DFT results

formula & space group & theory & incompressibility [GPa] \\
\hline
Sr₂LaO₃ & R-3m & r²SCAN+rVV10 & 75 \\